Calculated properties

1. WCu2S2Se2 (space group Fmm2, #42), ultrathin sheet, N = 2 layers: DFT (PBE) (remark: doubtful) electron affinity 3.74 eV
2. PbSnI6 (space group R3), sheet, 2 layers: PBE+D3(BJ) electron affinity 5.33 eV
3. antimony trisulfide (space group Pnma, #62), ultrathin sheet, N = 2 layers: PBE0@PBE electron affinity 3.63 eV
4. Al2NP (space group R3m, #160), (11-20) surface, 5.2 Å thick film: PBE+D3(BJ) electron affinity 4.33 eV
5. Sn2SeS3, neutral antisite Sn on the Se sublattice in a sheet, 36-site supercell: DFT-LDA (remark: doubtful) electron affinity 5.26 eV
6. hafnium titanate (space group P21, #4), (001) surface, 5.1 Å thick film: LDA+U electron affinity 1.80 eV
7. PbFCl (space group P63/mmc), (11-20) surface, 6.4 Å film: DFT-LDA electron affinity 3.15 eV
8. MoWS3Se (space group Cm, #8), ultrathin sheet, 1 ML: HSE06@PBE (remark: doubtful) electron affinity 3.66 eV
9. GeSb2Se4, neutral antisite Se on the Ge sublattice in a sheet, 28-site supercell: DFT (PBE) (remark: doubtful) electron affinity 4.59 eV
10. magnesium oxide, (110) surface, 7.5 Å thick film: r²SCAN+D4 electron affinity 2.24 eV [experimental value: MgO (rocksalt, Fm-3m): electron affinity 0.85 eV (300 K)]
11. Al3GaN4 (space group P3m1, #156), (11-20) surface, 6.3 Å thick film: PBE+D4 electron affinity 3.30 eV
12. α-quartz GeO2 (space group P3121), (0001) surface, 5.7 Å film: revTPSS electron affinity 5.83 eV
13. α-quartz SiO2 (space group P3121), (0001) surface, 7.3 Å film: HSE06@PBE electron affinity 4.34 eV [experimental value: SiO2 (phase not stated): electron affinity 0.9 eV]
14. delta-GaSe (space group P63mc), sheet, 3 layers: PBE+D3(BJ) electron affinity 4.05 eV [experimental value: GaSe (phase not stated): electron affinity 3.35 eV]
15. GaAl2P3 (space group Imm2), (010) surface, 5.8 Å film: DFT (PBEsol) electron affinity 5.07 eV
16. ZnHg4CdSe6 (space group Cm, #8), (010) surface, 19.2 Å thick film: DFT (PBEsol) electron affinity 5.13 eV
17. tetragonal scheelite BiVO4 (space group I41/a), (001) surface, 5.8 Å film: optB86b-vdW electron affinity 4.77 eV
18. SnHfS4 (space group Imma, #74), (110) surface, 5.1 Å thick film: HSE06@PBE electron affinity 4.49 eV
19. carbon dioxide (space group P3121, #152), (0001) surface, 7.7 Å thick film: DFT (PBEsol) electron affinity 3.82 eV
20. AlCl3 (space group C2/m), sheet, 3 layers: r²SCAN+D4 electron affinity 2.18 eV
21. GaInNAs (space group P3m1, #156), (11-20) surface, 5.7 Å thick film: PBE+D3(BJ) electron affinity 4.73 eV
22. Al5PAs3Sb (space group Imm2), (010) surface, 8.2 Å film: DFT (PBEsol) electron affinity 4.21 eV
23. BiLaOSe2 (space group P4/nmm, #129), (100) surface, 8.2 Å thick film: PBE+D3(BJ) electron affinity 4.21 eV
24. Al2PAs (space group P3m1, #156), (11-20) surface, 11.8 Å thick film: DFT (PBEsol) electron affinity 3.99 eV
25. chalcopyrite MgSiN2 (space group I-42d), (110) surface, 4.9 Å film: HSE06@PBE electron affinity 2.73 eV
26. SnSiO4 (space group Cmmm, #65), (010) surface, 9.7 Å thick film: PBE0@PBE electron affinity 4.89 eV
27. B2 cesium chloride, (110) surface, 14.4 Å thick film: DFT-LDA electron affinity 1.17 eV
28. half-Heusler NiTiSi, (110) surface, 9.9 Å thick film: DFT (PBEsol) electron affinity 4.16 eV
29. ZnMgO2 (space group P3m1, #156), (11-20) surface, 9.9 Å thick film: DFT (PBE) electron affinity 3.73 eV
30. rubidium hexafluorostannate (space group P-3m1, #164), (10-10) surface, 21.4 Å thick film: DFT (PBE) electron affinity 2.31 eV
31. Cd2SeTe (space group R3m), (11-20) surface, 8.9 Å film: PBE+D3 electron affinity 4.02 eV
32. germanium monosulfide, neutral antisite S on the Ge sublattice in a sheet, 32-site supercell: DFT (PBEsol) (remark: doubtful) electron affinity 3.61 eV